Computed values

* clean In2O3(111) (bixbyite, space group Ia-3), C atom (in C5H7O2; bonded to H and 2 C) of reacted acetylacetone (enol) (split into C5H7O2 (on In) and H (on O)), surface coverage 0.56 nm⁻²: PBEsol ΔSCF on r2SCAN+rVV10 geometries (remark: not checked against measurements; other products may be lower) ΔEB(C 1s) relative to gas-phase acacH (C bonded to H and 2 C) -0.65 eV
* OH-terminated amorphous SiO2 (4.1 OH nm⁻²), C atom (in a molecule with no bond to the surface; bonded to O and Co; one of 6 alike) of intact adsorbed dicobalt hexacarbonyl tert-butylacetylene, surface coverage 0.69 nm⁻²: r2SCAN ΔSCF on r2SCAN+rVV10 geometries (remark: not checked against measurements; one small patch, and a learned potential made the glass; the surface is metastable, as it has a lower form; less sure, as electrons probably drifted into a level that the hole pulls down) core-level C 1s binding-energy shift (relative to C bonded to O and Co in gaseous CCTBA) -0.49 eV, final-state (screening) part of the C 1s shift (relative to C bonded to O and Co in gaseous CCTBA) -0.57 eV
* NH2- and NH-covered beta-phase Si3N4(0001) (6.0 and 6.0 per nm², respectively), C atom (bonded to H and 2 C) of intact adsorbed hexafluoroacetylacetone (enol), surface coverage 0.67 nm⁻²: r2SCAN ΔSCF on r2SCAN+rVV10 geometries (remark: not checked against measurements; at best metastable, as a reacted form is lower) shift in carbon 1s binding energy from that of carbon bonded to hydrogen and 2 carbon atoms in hexafluoroacetylacetone vapour -4.05 eV, initial-state part of the C 1s shift (relative to C bonded to H and 2 C in gaseous Hhfac) -2.84 eV, final-state (screening) part of the C 1s shift (relative to C bonded to H and 2 C in gaseous Hhfac) -1.21 eV
* chlorine-passivated Si(100)-2×1 surface with a single Cl on every dimer atom, C atom (in C2H6Al; bonded to 3 H and Al; one of 2 alike) of reacted AlMe3 (split into C2H6AlCl (with Cl from the slab, with no bond to the surface) and CH3 (on Si)), surface coverage 0.85 nm⁻²: r2SCAN ΔSCF on r2SCAN+rVV10 geometries (remark: not checked against measurements; other products may be lower) C 1s photoelectron binding-energy shift ΔEb, taking C bonded to 3 H and Al in gaseous (CH3)3Al as zero -0.61 eV, C 1s core-level shift in the initial-state approximation, referenced to C bonded to 3 H and Al in gaseous Al(CH3)3 0.51 eV, final-state (screening) part of the C 1s shift (relative to C bonded to 3 H and Al in gaseous AlMe3) -1.12 eV
* pristine CoSi2(111) terminated by a complete Si–Co–Si triple layer, C atom (in C3H10AlN; bonded to 3 H and N; one of 3 alike) of reacted AlH3(NMe3) (split into C3H11AlN (on Co and Si) and H (on Co)), surface coverage 0.91 nm⁻²: RPBE ΔSCF on r2SCAN+rVV10 geometries (remark: not checked against measurements; other products may be lower; the hole is probably overscreened in this small cell) core-level C 1s binding-energy shift (relative to C bonded to 3 H and N in gaseous AlH3(NMe3), after adding the adsorbate-free surface's work function) -0.20 eV
* C in Fd-3m, N on C's site next to interstitial H, charge 0, atom: C with 1 H at 1.04 Å and 3 C at 1.49 Å, 1.0 Å from the defect: r2SCAN ΔSCF (remark: such values missed their lab check; it made C-H's shift too negative) C 1s core-electron binding energy shift (ΔCEBE) relative to the pristine lattice -2.25 eV
* bare Rh(111) slab, C atom (in CH3; bonded to 3 H, and to 2 Rh of the surface; one of 2 alike) of reacted SiMe3(NHSiMe3) (split into C4H13NSi2 (on Rh) and 2 × CH3 (on Rh)), surface coverage 1.01 nm⁻²: r2SCAN ΔSCF on r2SCAN+rVV10 geometries (remark: not checked against measurements; other products may be lower) core-level C 1s binding-energy shift (relative to C bonded to 3 H and Si in gaseous SiMe3(NHSiMe3), after adding the adsorbate-free surface's work function) -0.39 eV, initial-state part of the C 1s shift (relative to C bonded to 3 H and Si in gaseous SiMe3(NHSiMe3), after adding the adsorbate-free surface's work function) 2.90 eV, final-state (screening) part of the C 1s shift (relative to C bonded to 3 H and Si in gaseous SiMe3(NHSiMe3), after adding the adsorbate-free surface's work function) -3.29 eV
* bare Ir(111) slab, C atom (in C4MoO4; bonded to O and Mo; one of 3 alike) of reacted Mo(CO)6 (split into C4MoO4 (on Ir) and 2 × CO (on Ir)), surface coverage 0.98 nm⁻²: RPBE ΔSCF on r2SCAN+rVV10 geometries (remark: not checked against measurements; other products may be lower) chemical shift ΔEb of the C 1s photoelectron line after adding the work function of the surface without adsorbates, taking C attached to O and Mo in gas-phase Mo hexacarbonyl as zero -2.30 eV